Calculated properties

Compound & Symmetry & Case & Functional & Remark & Result \\
\hline
VO$_{3}$ & C2/m & - & optB88-vdW//rev-vdW-DF2 & not checked against measurements; has imaginary modes; open d shells are described poorly without a U & free energy of formation at 200 °C from solid vanadium and O$_{2}$ gas at 1 bar, with harmonic phonons -1.825 eV per atom; free energy of formation at 300 °C from solid vanadium and O$_{2}$ gas at 1 bar, with harmonic phonons -1.762 eV per atom; free energy of formation at 400 °C from solid vanadium and O$_{2}$ gas at 1 bar, with harmonic phonons -1.700 eV per atom \\
previously adsorbate-free (110) face of GaAs loaded with 8.9 HF per square nanometer & - & reaction HF(g) → HF(surface, split or whole), 1.35 nm² cell & (RPA+rSE)@PBEsol//r2SCAN+rVV10 & r2SCAN+rVV10 missed its lab check on metals & avg. reaction energy, zero to current coverage -0.81 eV \\
He–Co pair (neutral atoms, isolated) & - & lowest electronic state found, spin-unrestricted & scalar-relativistic r2SCAN & - & net number of unpaired spins at a separation of 0.05 Å 1; net number of unpaired spins at a separation of 0.07 Å 1; net number of unpaired spins at a separation of 0.1 Å 1; net number of unpaired spins at a separation of 0.125 Å 1; net number of unpaired spins at a separation of 0.15 Å 1; net number of unpaired spins at a separation of 0.2 Å 1 \\
hydroxyl-terminated wurtzite ZnO(0001) with bridging OH at a surface density of 5.6 nm⁻² & - & surface Zn atom (bonded to 5 O; 1.1 Å below the surface's top heavy atom; one of 6 alike) & r2SCAN on r2SCAN+rVV10 geometries & the slab has an unscreened polarization field & Zn Bader charge (ground state) 1.33 e; final-state partial charge on Zn from Bader analysis, including the charge of the core hole 1.90 e \\